Computed values

GLLB-SC gives AlB$_{3}$N$_{4}$ in Imm2, No. 44 (under 1.5 GPa pressure) (remark: doubtful) a hole effective mass (harmonic mean over directions) of 1.270 mₑ. GGA-PBE predicts that Ca10As5ClBr4 in R-3m has a hole effective mass (harmonic mean over directions) of 0.581 mₑ. PW91 gives ZrAl$_{2}$PbO$_{6}$ in P4/mmm, No. 123 (remark: doubtful) a hole effective mass (harmonic mean over directions) of 0.718 mₑ. GGA-PBE predicts that ordered CsGeBr$_{1.5}$I$_{1.5}$ in Pmmm, No. 47 has a hole effective mass (harmonic mean over directions) of 0.071 mₑ, a Voigt–Reuss–Hill shear modulus of 11.60 GPa and an E$_{VRH}$ of 29.14 GPa.